DFT results

Compound, Case, Theory, Remark, Result
a-InGaZnO4 (cooling rate 3 K/ps), "O atom (neighbours Zn at 1.89 Å (which has 4 O), In at 2.04 Å (6 O), In at 2.04 Å (5 O)), defect-free, melt-quenched sample 1, broadened by 1 eV, energy scale aligned to the experimental peak of ZnO", r2SCAN with a full core hole, such values missed their lab check; a learned potential made the glass, "rising-edge energy at 0.25 Mb in the O K-edge absorption spectrum 531.66 eV; center of gravity of the O K-edge absorption from 528 to 548 eV 538.46 eV; photon energy of the 1st of 4 absorption maxima at the oxygen K edge 533.5 eV; absorption peak position E_peak at the O K edge (peak 2 of 4) 536.8 eV; E_peak (O K-edge absorption, peak 3 of 4) 539.3 eV; location of the 4th of 4 maxima in the O K-edge absorption cross-section 544.8 eV"
amorphous phase of In-Ga-Zn-O with 1:3:6 cation stoichiometry, "O atom (neighbours Ga at 1.85 Å (which has 4 O), Zn at 1.89 Å (4 O), Zn at 1.94 Å (4 O)), defect-free, melt-quenched sample 3, broadened by 1 eV, energy scale aligned to the experimental peak of ZnO", r2SCAN with half a core hole, such values missed their lab check; a learned potential made the glass, "rising-edge energy at 0.25 Mb in the O K-edge absorption spectrum 532.06 eV; center of gravity of the O K-edge absorption from 528 to 548 eV 539.17 eV; photon energy of the 1st of 3 absorption maxima at the oxygen K edge 535.9 eV; absorption peak position E_peak at the O K edge (peak 2 of 3) 538.1 eV; E_peak (O K-edge absorption, peak 3 of 3) 547.0 eV"
amorphous phase of In-Ga-Zn-O with 1:3:2 cation stoichiometry, "O atom (of a hydroxyl; neighbours Ga at 1.85 Å (which has 4 O), Zn at 2.12 Å (5 O); H at 0.968 Å; 0.97 Å from the defect) at interstitial H (charge +1; as a hydroxyl; nearest metals Ga at 2.4 Å, Zn at 2.5 Å, Zn at 2.8 Å, Zn at 2.9 Å and Zn at 2.9 Å), broadening = 1 eV, energy calibrated to expt. ZnO peak", r2SCAN with a full core hole, such values missed their lab check; a learned potential made the glass, rising-edge energy at 0.25 Mb in the O K-edge absorption spectrum 533.36 eV; center of gravity of the O K-edge absorption from 528 to 548 eV 539.37 eV; photon energy of the 1st of 2 absorption maxima at the oxygen K edge 537.0 eV; absorption peak position E_peak at the O K edge (peak 2 of 2) 542.6 eV
amorphous In-Ga-Zn oxide (In:Ga:Zn = 2:1:2), "O atom (neighbours Ga at 1.79 Å (which has 4 O), Ga at 1.88 Å (3 O), Zn at 2.03 Å (6 O); 2.68 Å from the defect) at an O vacancy (charge 0; the missing O was bonded to 1 In and 2 Ga; nearest metals Ga at 1.2 Å, In at 1.9 Å, Ga at 2.1 Å, Ga at 3.3 Å and Zn at 3.4 Å), 1 eV broadening, energy scale calibrated to ZnO's measured peak", r2SCAN with a full core hole, such values missed their lab check; a learned potential made the glass; it may ionize in a larger cell, "rising-edge energy at 0.25 Mb in the O K-edge absorption spectrum 532.40 eV; center of gravity of the O K-edge absorption from 528 to 548 eV 538.78 eV; photon energy of the 1st of 3 absorption maxima at the oxygen K edge 535.4 eV; absorption peak position E_peak at the O K edge (peak 2 of 3) 537.6 eV; E_peak (O K-edge absorption, peak 3 of 3) 543.0 eV"
amorphous In-Ga-Zn oxide (In:Ga:Zn = 5:1:6), "O atom (neighbours Zn at 2.06 Å (which has 4 O), In at 2.09 Å (4 O), In at 2.12 Å (5 O); 2.04 Å from the defect) at an O vacancy (charge +2; the missing O was bonded to 4 In; nearest metals In at 1.8 Å, In at 2.2 Å, In at 2.2 Å, In at 2.8 Å and In at 3.6 Å), 1 eV broadening, energy scale calibrated to ZnO's measured peak", r2SCAN with half a core hole, such values missed their lab check; a learned potential made the glass; includes a lasting rearrangement of the glass, "rising-edge energy at 0.25 Mb in the O K-edge absorption spectrum 530.35 eV; center of gravity of the O K-edge absorption from 528 to 548 eV 538.10 eV; photon energy of the 1st of 3 absorption maxima at the oxygen K edge 533.4 eV; absorption peak position E_peak at the O K edge (peak 2 of 3) 540.2 eV; E_peak (O K-edge absorption, peak 3 of 3) 542.5 eV"
a-InGaO (In:Ga = 1:1), "O atom (neighbours Ga at 1.80 Å (which has 4 O), In at 2.14 Å (6 O), In at 2.22 Å (6 O)), defect-free, melt-quenched sample 4, broadened by 1 eV, energy scale aligned to the experimental peak of ZnO", r2SCAN with a full core hole, such values missed their lab check; a learned potential made the glass, "rising-edge energy at 0.25 Mb in the O K-edge absorption spectrum 531.95 eV; center of gravity of the O K-edge absorption from 528 to 548 eV 538.64 eV; photon energy of the 1st of 4 absorption maxima at the oxygen K edge 533.5 eV; absorption peak position E_peak at the O K edge (peak 2 of 4) 536.0 eV; E_peak (O K-edge absorption, peak 3 of 4) 539.8 eV; location of the 4th of 4 maxima in the O K-edge absorption cross-section 546.5 eV"
amorphous phase of In-Ga-Zn-O with 5:1:3 cation stoichiometry, "O atom (neighbours Zn at 1.88 Å (which has 4 O), Ga at 1.90 Å (4 O), Zn at 1.96 Å (4 O), Zn at 2.04 Å (4 O)), defect-free, melt-quenched sample 2, broadened by 1 eV, energy scale aligned to the experimental peak of ZnO", r2SCAN with half a core hole, such values missed their lab check; a learned potential made the glass, rising-edge energy at 0.25 Mb in the O K-edge absorption spectrum 533.13 eV; center of gravity of the O K-edge absorption from 528 to 548 eV 539.29 eV; photon energy of the 1st of 2 absorption maxima at the oxygen K edge 536.3 eV; absorption peak position E_peak at the O K edge (peak 2 of 2) 544.8 eV
a-Ga2O3, "O atom (neighbours Ga at 1.81 Å (which has 5 O), Ga at 1.84 Å (4 O), Ga at 1.88 Å (5 O)), defect-free, melt-quenched sample 1, broadened by 1 eV, energy scale aligned to the experimental peak of ZnO", r2SCAN with half a core hole, such values missed their lab check; a learned potential made the glass, rising-edge energy at 0.25 Mb in the O K-edge absorption spectrum 533.78 eV; center of gravity of the O K-edge absorption from 528 to 548 eV 539.65 eV; photon energy of the 1st of 2 absorption maxima at the oxygen K edge 535.3 eV; absorption peak position E_peak at the O K edge (peak 2 of 2) 538.7 eV